First-principles data

crystal & symmetry & case & theory & valence band maximum below the vacuum level [eV] \\
\hline
monoclinic Cs$_{2}$HfCl$_{4}$Br$_{2}$(010) & C2/m, No. 12 & thickness t = 14.7 Å & DFT (PBEsol) & 6.61 \\